compound; space group; system; theory; remark; relative decrease in lattice thermal conductivity κL at room temperature [%]; extra thermal resistivity at room temperature [m K/kW]
rhombohedral ZnInGaO4 (IGZO); No. 160; beryllium replacing zinc (Be(Zn)), ordered model, neutral, 1e20 defects/cm³, averaged over directions; HSE06 (partly with r2SCAN force constants) + T-matrix and Boltzmann transport; "the same calculation in r2SCAN missed its lab check; the real, disordered material conducts heat much less well; probably a little high, from the phonon mesh"; 9.6; 4.2
zinc-blende AlP; F-43m; Ge on P's site, charge -1, no free-carrier scattering, 1e20 defects/cm³; PBEsol (partly with r2SCAN force constants) + T-matrix and Boltzmann transport; "the same calculation in r2SCAN missed its lab check on dopants that give free carriers; the defect's scattering is probably a little low"; 42; 8.8
4H-SiC; P63mc; interstitial O, 4H polytype, charge -2, no free-carrier scattering, 1e20 defects/cm³, averaged over directions; r2SCAN + T-matrix and Boltzmann transport; "this method missed its lab check on dopants that give free carriers; the defect's scattering is probably a little low"; 38; 1.4
cubic BAs; F-43m; interstitial N, charge +1, no free-carrier scattering, 1e20 defects/cm³; PBEsol (partly with r2SCAN force constants) + T-matrix and Boltzmann transport; "the same calculation in r2SCAN missed its lab check on dopants that give free carriers; from a small supercell, whose images affect the defect strongly; rough, as an atom is too loosely held to be harmonic; rough, as its distortion may be an artifact of one k-point"; 89; 6.6
alpha-gallium sesquioxide; -; magnesium replacing gallium (Mg(Ga)), charge -1, no free-carrier scattering, 1e20 defects/cm³, averaged over directions; HSE06 (partly with r2SCAN force constants) + T-matrix and Boltzmann transport; "the same calculation in r2SCAN missed its lab check on dopants that give free carriers; the defect's scattering is probably a little low"; 3.0; 2.1
diamond (carbon); -; substitutional gold (Au(C)), charge -1, 2 unpaired electrons, no free-carrier scattering, 1e20 defects/cm³; r2SCAN + T-matrix and Boltzmann transport; "this method missed its lab check on dopants that give free carriers; leaves out scattering by the defect's spin or reorientation; rough, as its spin state depends on the k-points"; 88; 3.1
cubic BN (boron nitride); No. 216; zirconium replacing boron (Zr(B)), charge +1, no free-carrier scattering, 1e20 defects/cm³; HSE06 (partly with r2SCAN force constants) + T-matrix and Boltzmann transport; "the same calculation in r2SCAN missed its lab check on dopants that give free carriers; the defect's scattering is probably a little low; from a small supercell, whose images affect the defect strongly"; 68; 2.4
alpha-Al2O3; R-3c; As on Al's site, neutral, 1e20 defects/cm³, averaged over directions; PBEsol (partly with r2SCAN force constants) + T-matrix and Boltzmann transport; the same calculation in r2SCAN missed its lab check; 23; 8.4